First-principles data

## SrTiO3 (space group Pm-3m), cubic perovskite structure, in tension along [111], other stresses relaxed
r2SCAN results
remark: in r2SCAN the structure is unstable, or nearly so, even before it's strained; run without spin, though a magnetic state lies lower at the highest stress; on a k-mesh that may miss the band edges
computed band gap at 42.5% tensile strain: 0.06 eV
computed band gap at 45% tensile strain: 0.03 eV
computed band gap at 47.5% tensile strain: 0.00 eV
computed band gap at 50% tensile strain: 0.00 eV
computed band gap at 52.5% tensile strain: 0.00 eV
computed band gap at 55% tensile strain: 0.00 eV

## AlN (space group P63mc), cleavage through a sheet of P on N sites in the (10-10) plane, wurtzite structure, 1.62 P per nm² or 1 per 4 primitive cells of the plane, neutral cell, cut between atomic planes 1.79 Å apart, with Al and N outermost on both sides, with P in the crystal before cleaving
r2SCAN results
remark: on a k-mesh that may miss the band edges
computed band gap including any defect levels: 4.21 eV